Calculated properties

According to r2SCAN+D4, CaAg2La (#225) has a volume per atom of 26.0 Å^3/atom. At the MACE-MPA-0 (machine-learned potential) level, Sr2AuAs (#225) (with the lattice vectors of Ca2AuAs) shows a lowest optical phonon frequency at Γ (imaginary shown as negative) of 94.57 1/cm. At the rSCAN level, Zr3C (#167) shows a formation enthalpy of -0.49 eV atom⁻¹. According to PBEsol+SOC, CdMn2TiO6 (#146) has a net spin moment of 0.80 μB/atom. According to DFT (PBEsol), Mg2ScZn6 (#191) (remark: without LO-TO splitting) has a highest phonon wavenumber at q = 0 (without LO–TO splitting) of 217 1/cm. According to DFT (PBEsol), BaCa2Zn (#123) has a Debye temperature from elastic constants of 195.8 K. According to r2SCAN meta-GGA, NaCaAt3 (#194) has a lowest optical phonon frequency at Γ (imaginary shown as negative) of -78.12 1/cm, a mean electronic dielectric constant ε∞ of 3.572, a static refractive index n(0) averaged over directions of 1.890 and a birefringence Δn (ne − no) of -0.010. According to DFT-LDA, ordered In0.75Ga0.25 (#139) has a volume per atom of 22.8 Å^3/atom. At the SCAN+rVV10 level, TaO2 (P42/mnm) (on the lattice of VO2) shows an electronic DOS in a window of about ±0.2 eV centered on the Fermi energy of 0.409 states/eV per atom. At the HISS level, Sc2Se3 (scandium sesquiselenide) (#62) shows a volume per atom of 21.4 Å^3/atom. According to HSEsol+SOC, ordered Ba0.5Ca0.5As (#187) has a theoretical VBM–CBM gap of 0.40 eV. According to HSE06+BSE, ordered ZnAl0.5Ga1.5O4 (#166) has a refractive index at 589 nm including excitonic effects of 1.974.